DFT results

| Compound | Functional | Remark | Area-normalized resistance [fΩ m²] | ⟨R⟩, average electron reflection probability [%] | Landauer–Büttiker conductance per unit area [×10¹⁵ S/m²] |
|---|---|---|---|---|---|
| the Σ59 (7-13)[11-2] symmetric tilt grain boundary in bcc W | PBEsol + Landauer transport | the same calculation in r2SCAN missed its lab check | 1.21 | 53.2 | 0.4405 |
| (32-51) twin-matrix interface in HCP zirconium | LAK + Landauer transport | the same calculation in r2SCAN missed its lab check | 2.13 | 50.4 | 0.2365 |
| Σ27 (115)[1-10] symmetric tilt grain boundary in bcc Ta | LAK + Landauer transport | the same calculation in r2SCAN missed its lab check; may depend on the cell's size | 1.16 | 66.1 | 0.5702 |